r2SCAN+rVV10 gives Sr2CoO2Cl2 (I4/mmm, no. 139) a density of states within about 0.2 eV of the Fermi level of 0.089 states/eV per atom, a spin polarisation near the Fermi level of -33.26 % and a largest spin moment on one atom of 2.368 μB. DFT-r2SCAN predicts that Nb2CuSn (P4/mmm, no. 123) has a density of states within about 0.2 eV of the Fermi level of 0.412 states/eV per atom, a Drude plasma energy (mean over directions) of 5.146 eV, a Drude plasma energy (in the basal plane) of 5.348 eV, a Drude plasma energy (along c) of 4.716 eV, a resistivity times mean free path, ρλ (mean over directions) of 12.95 10⁻¹⁶ Ω m² and a resistivity times mean free path, ρλ (in the basal plane) of 12.73 10⁻¹⁶ Ω m². r2SCAN-L gives Ru2Co3Ag (P4/mmm, no. 123) (remark: doubtful) a density of states within about 0.2 eV of the Fermi level of 1.279 states/eV per atom. r2SCAN+SOC predicts that SrYAl4 (F-43m, no. 216) ((110)-plane biaxial strain: +0.5%) has a density of states within about 0.2 eV of the Fermi level of 0.542 states/eV per atom, an energy relative to the unstrained cell of 0.507 meV/atom and a mean in-plane stress, positive in tension of 0.718 GPa. DFT-r2SCAN predicts that BaLaCd2Zn2 (P-3m1, no. 164) (in the BaLaAu2Zn2 lattice) has a density of states within about 0.2 eV of the Fermi level of 1.043 states/eV per atom, a Drude plasma energy (mean over directions) of 3.748 eV, a Drude plasma energy (in the basal plane) of 4.261 eV, a Drude plasma energy (along c) of 2.413 eV, a resistivity times mean free path, ρλ (mean over directions) of 15.07 10⁻¹⁶ Ω m² and a resistivity times mean free path, ρλ (in the basal plane) of 12.53 10⁻¹⁶ Ω m². DFT-PBEsol predicts that Mo2WAl (Fm-3m, no. 225) (in the Ti2WAl lattice) has a density of states within about 0.2 eV of the Fermi level of 0.877 states/eV per atom, a mean Fermi velocity of 4.262 10⁵ m/s, a Drude plasma energy (mean over directions) of 5.626 eV and a resistivity times mean free path, ρλ (mean over directions) of 7.744 10⁻¹⁶ Ω m². SG4 predicts that W3MoN4 (Pm) has a density of states within about 0.2 eV of the Fermi level of 0.696 states/eV per atom. MS-B86bl predicts that Y4In3GaSe2 (Pm, no. 6) has a density of states within about 0.2 eV of the Fermi level of 0.230 states/eV per atom. DFT-HSE06 predicts that NbNiCu2 (P4mm) (on the lattice of MoNiCu2) has a density of states within about 0.2 eV of the Fermi level of 0.445 states/eV per atom and a mean Fermi velocity of 5.264 10⁵ m/s. DFT-HSE06 gives Ti2SiC (R3m) a density of states within about 0.2 eV of the Fermi level of 0.331 states/eV per atom, a mean Fermi velocity of 6.054 10⁵ m/s, a shear modulus (Hill average) of 133.0 GPa, a Young's modulus (Hill average) of 319.5 GPa, an elastic constant C11 of 337.0 GPa and an elastic constant C12 of 83.76 GPa. optPBE-vdW gives CaAgIn5 (P4/mmm) a density of states within about 0.2 eV of the Fermi level of 0.448 states/eV per atom. DFT-HSE06 gives CuAg (Fd-3m) (on the lattice of PdAg) (remark: doubtful) a density of states within about 0.2 eV of the Fermi level of 0.274 states/eV per atom.